Simulation summary

With DFT (r2SCAN), we obtain for O10 Re2 Y3 in C2/m, monoclinic an energy of formation of -2.81 eV/atom.

Calculations on UCoSi2 in Cmcm with DFT (r2SCAN) yield an energy of formation of -0.58 eV/atom.

With DFT (r2SCAN), we obtain for Ca2 Ge3 Li1 in Pnnm, orthorhombic an energy of formation of -0.65 eV/atom.

Calculations on Cr1 Cu1 Rb1 Se1 Te2 in P21/m, monoclinic with r²SCAN+rVV10 yield an energy of formation of -0.64 eV/atom.

Calculations on Cl6 Na1 Rb2 Tl3 in C2/m, monoclinic with r²SCAN+rVV10 yield an energy of formation of -1.69 eV/atom.

Calculations on BaIn11Sn in C2/m with DFT (r2SCAN) yield an energy of formation of -0.13 eV/atom.

Calculations on Au3 Cs2 Tl1 in Pmma, orthorhombic with DFT (r2SCAN) yield an energy of formation of -0.34 eV/atom.

Calculations on Cu1 In1 Mg1 Ti1 in P4mm, tetragonal with DFT (r2SCAN) yield an energy of formation of -0.15 eV/atom.

With DFT (r2SCAN), we obtain for Ga1 Ge2 Sn1 in I-42d, tetragonal an energy of formation of 0.09 eV/atom.

With DFT (r2SCAN), we obtain for Y2InSbO7 in Imma an energy of formation of -2.77 eV/atom.

With DFT (r2SCAN), we obtain for Co1 Ir1 Mn1 Nb1 in Pmmm, orthorhombic an energy of formation of -0.32 eV/atom.

Calculations on B2 Fe5 Zr1 in Immm, orthorhombic with DFT (r2SCAN) yield an energy of formation of -0.29 eV/atom.

Calculations on ZnTe in P42/mnm with r²SCAN+rVV10 yield an energy of formation of -0.47 eV/atom. When ZnTe (F-43m) is measured, the formation enthalpy is -28.1 kcal/mol (298 K).

Calculations on Mn4(C2O4)(PO4)2·2H2O in P21/c, monoclinic with r²SCAN+U+rVV10 yield an energy of formation of -1.87 eV/atom.

With DFT (r2SCAN), we obtain for Ga3 Ir4 La2 Sc1 in P-4m2, tetragonal an energy of formation of -0.86 eV/atom.

Calculations on Sc4C2SeS in P-6m2 with DFT (r2SCAN) yield an energy of formation of -1.46 eV/atom.

With DFT (r2SCAN), we obtain for Ag1 Pd4 Se1 in P21/m, monoclinic an energy of formation of -0.12 eV/atom.

Calculations on Ba1 Ga2 Sn3 in P6/mmm, hexagonal with DFT (r2SCAN) yield an energy of formation of -0.19 eV/atom.

With r²SCAN+rVV10, we obtain for Ca3LaTe4 in I4/mmm an energy of formation of -1.87 eV/atom.

With DFT (r2SCAN), we obtain for Cu5In in P4/mmm an energy of formation of 0.05 eV/atom.

Calculations on Bi1 Rh2 Te2 in P63/mmc, hexagonal with r²SCAN+rVV10 yield an energy of formation of -0.33 eV/atom.

Calculations on Ag2 S6 Ta3 Te1 in Amm2, orthorhombic with DFT (r2SCAN) yield an energy of formation of -0.93 eV/atom.

Calculations on Ag1 La1 Zn1 in C2/m, monoclinic with DFT (r2SCAN) yield an energy of formation of -0.34 eV/atom.

With r²SCAN+rVV10, we obtain for CsI3 in Pnma an energy of formation of -0.95 eV/atom. In experiments on it, the formation enthalpy is -361 kJ/mol (orthorhombic).

With r²SCAN+rVV10, we obtain for Br3 Cs2 Hg1 I1 in P21/m, monoclinic an energy of formation of -1.38 eV/atom.

Calculations on Ag1 Br4 Ce1 in P2/m, monoclinic with r²SCAN+rVV10 yield an energy of formation of -1.50 eV/atom.

Calculations on Cu1 Ni2 Se4 in Cmmm, orthorhombic with DFT (r2SCAN) yield an energy of formation of -0.32 eV/atom.

With DFT (r2SCAN), we obtain for Sc2Ni3IrSn4 in P-4m2 an energy of formation of -0.34 eV/atom.

With r²SCAN+U+rVV10, we obtain for Cl6 Cs2 I1 Mn1 in I4/mmm, tetragonal an energy of formation of -1.48 eV/atom.

Calculations on Ca4SnSb in P4/mmm with DFT (r2SCAN) yield an energy of formation of -0.87 eV/atom.

Calculations on C1 Cl1 U1 in C2/m, monoclinic with r²SCAN+rVV10 yield an energy of formation of -1.21 eV/atom.

Calculations on Al1 Sc1 Zn1 Zr1 in P4mm, tetragonal with DFT (r2SCAN) yield an energy of formation of -0.42 eV/atom.